{"formula": "Zn2SiO4", "sg": "I-42d", "case": "Cd substituting for Si, 1 in 4", "xc": "r2SCAN", "substitution energy E_sub [eV]": 10.22}
{"formula": "SrBi2Al2O7", "sg": "R32", "case": "Pb substituting for Bi, 1 in 8", "xc": "r2SCAN", "substitution energy E_sub [eV]": 1.57}
{"formula": "MgZr2N3", "sg": "Pnma", "case": "Cu substituting for Mg, 1 in 8", "xc": "PBEsol", "substitution energy E_sub [eV]": 3.06}
{"formula": "cubic NbCo2", "sg": "Fd-3m, No. 227", "case": "Au atom occupying a Nb lattice site, substituted fraction x = 1/8", "xc": "r2SCAN", "remark": "doubtful: the cells may be in different spin or electronic states, so their differences needn't come from the stated change", "substitution energy E_sub [eV]": -2.38}
{"formula": "hexagonal Mg5Ni", "sg": "P-62m, No. 189", "case": "Sn atom occupying a Mg lattice site (next to 10 Mg and 2 Ni), substituted fraction x = 1/30", "xc": "r2SCAN+rVV10", "remark": "doubtful", "substitution energy E_sub [eV]": -0.64}
{"formula": "monoclinic Sr3CaHf4O12", "sg": "Pm, No. 6", "case": "Sc atom occupying a Hf lattice site (site 2 of 2), substituted fraction x = 1/8", "xc": "HSE06", "remark": "doubtful: it includes the strain energy of another functional's geometry", "substitution energy E_sub [eV]": 3.68}
{"formula": "orthorhombic ScZr2As", "sg": "Cmcm, No. 63", "case": "Si atom occupying an As lattice site, substituted fraction x = 1/6", "xc": "r2SCAN+SOC", "remark": "doubtful: it includes the strain energy of another functional's geometry", "substitution energy E_sub [eV]": 1.10}
{"formula": "Y2GeCl2", "case": "S substituting for Cl in a sheet, 1 in 14", "xc": "r2SCAN", "substitution energy E_sub [eV]": 0.90}
{"formula": "ε-TaN", "sg": "P-62m, No. 189", "case": "Bi atom occupying a Ta lattice site (6-fold site), substituted fraction x = 1/18", "xc": "PBEsol", "remark": "doubtful: two programs disagree under PBEsol", "substitution energy E_sub [eV]": 7.41}
{"formula": "Ta3W4Cr", "sg": "P4/mmm", "case": "Mo substituting for Cr, 1 in 4", "xc": "HSE06", "substitution energy E_sub [eV]": -1.33}
{"formula": "FeSi-type RuSi", "sg": "P213, No. 198", "case": "Se atom occupying a Ru lattice site, substituted fraction x = 1/16", "xc": "HSE06", "remark": "doubtful: it includes the strain energy of another functional's geometry", "substitution energy E_sub [eV]": 5.00}
{"formula": "Mg3Nb6O11", "sg": "P-3m1", "case": "Si substituting for O (next to 1 Mg and 3 Nb), 1 in 22", "xc": "SevenNet-l3i5 (machine-learned potential)", "substitution energy E_sub [eV]": 6.47}
{"formula": "trigonal Hf8Al2C3N3", "sg": "P-3m1, No. 164", "case": "As atom occupying a N lattice site (site 2 of 2), substituted fraction x = 1/9", "xc": "PBEsol", "substitution energy E_sub [eV]": 4.33}
{"formula": "monoclinic Pb4SnS4Se", "sg": "C2, No. 5", "case": "Sb atom occupying a Sn lattice site, substituted fraction x = 1/5", "xc": "r2SCAN", "remark": "doubtful: the cells may differ in a second way, such as a distortion that only some of them made, so their differences needn't come from the stated change", "substitution energy E_sub [eV]": 0.97}
{"formula": "rhombohedral Au3Sb2", "sg": "R-3m, No. 166", "case": "As atom occupying a Sb lattice site, substituted fraction x = 1/14", "xc": "HSE06", "substitution energy E_sub [eV]": 0.43}
{"formula": "rhombohedral Mg2FeCo3", "sg": "R-3m, No. 166", "case": "Zn atom occupying a Co lattice site, substituted fraction x = 1/12", "xc": "HSE06", "remark": "doubtful: the cell isn't fully relaxed", "substitution energy E_sub [eV]": 0.27}
{"formula": "δ-WC", "case": "Cd atom occupying a W lattice site, substituted fraction x = 1/18", "xc": "r2SCAN", "substitution energy E_sub [eV]": 6.09}
{"formula": "D88 Ti5Si3", "case": "Zn atom occupying a Si lattice site, substituted fraction x = 1/18", "xc": "HSE06", "substitution energy E_sub [eV]": 2.15}
{"formula": "VCo3", "sg": "Pm-3m", "case": "W substituting for V, 1 in 8", "xc": "optB88-vdW", "remark": "doubtful: it includes the strain energy of another functional's geometry", "substitution energy E_sub [eV]": 0.50}
{"formula": "IrCo2Ni", "sg": "P4/mmm", "case": "Rh substituting for Co, 1 in 16", "xc": "r2SCAN+rVV10", "remark": "doubtful: it includes the strain energy of another functional's geometry", "substitution energy E_sub [eV]": 0.28}
{"formula": "hexagonal HfFe6Ge4Si2", "sg": "P6/mmm, No. 191", "case": "Zn atom occupying a Fe lattice site, substituted fraction x = 1/18", "xc": "optB86b-vdW", "remark": "doubtful: it includes the strain energy of another functional's geometry", "substitution energy E_sub [eV]": 1.02}
{"formula": "Hf6RuIn2", "sg": "P-62m", "case": "Zn substituting for In, 1 in 6", "xc": "BEEF-vdW", "substitution energy E_sub [eV]": 0.20}
{"formula": "La2Ir2Cu", "sg": "C2/m", "case": "Hf substituting for La, 1 in 12", "xc": "HSE06", "substitution energy E_sub [eV]": 0.30}
{"formula": "Y2ScZn", "sg": "P4mm", "case": "Ca substituting for Y (next to 1 Sc, 8 Y and 4 Zn), 1 in 16", "xc": "vdW-DF2", "remark": "doubtful: it includes the strain energy of another functional's geometry", "substitution energy E_sub [eV]": 0.11}
{"formula": "B1 PbS", "case": "Rh atom occupying a Pb lattice site, substituted fraction x = 1/16", "xc": "PET-OMat-S (machine-learned potential)", "substitution energy E_sub [eV]": 2.22}
{"formula": "cubic TiRh3", "sg": "Pm-3m, No. 221", "case": "Hf atom occupying a Ti lattice site, substituted fraction x = 1/8", "xc": "r2SCAN", "substitution energy E_sub [eV]": -0.31}
{"formula": "tetragonal YPd5Ga", "sg": "P4/mmm, No. 123", "case": "Cd atom occupying a Ga lattice site, substituted fraction x = 1/4", "xc": "r2SCAN+SOC", "substitution energy E_sub [eV]": 1.89}
{"formula": "orthorhombic TiCoGe", "sg": "Pnma, No. 62", "case": "Ga atom occupying a Ge lattice site, substituted fraction x = 1/8", "xc": "rev-vdW-DF2", "remark": "doubtful: it includes the strain energy of another functional's geometry", "substitution energy E_sub [eV]": 0.56}
{"formula": "hexagonal BaRh3B2", "sg": "P6/mmm, No. 191", "case": "Fe atom occupying a Rh lattice site, substituted fraction x = 1/18", "xc": "PBEsol", "substitution energy E_sub [eV]": 1.18}
{"formula": "triclinic Ga5Al2As5Sb2", "sg": "P1, No. 1", "case": "Hg atom occupying a Ga lattice site (site 1 of 5), substituted fraction x = 1/10", "xc": "PET-OMat-S (machine-learned potential)", "substitution energy E_sub [eV]": 1.11}
{"formula": "Mn2FeMoO6", "sg": "R3", "case": "Cl substituting for O (site 1 of 2), 1 in 24", "xc": "BEEF-vdW", "remark": "doubtful: it includes the strain energy of another functional's geometry", "substitution energy E_sub [eV]": 2.46}
{"formula": "VWN2", "sg": "P3m1", "case": "Ti substituting for V (site 3 of 3), 1 in 12", "xc": "PBEsol", "substitution energy E_sub [eV]": -1.12}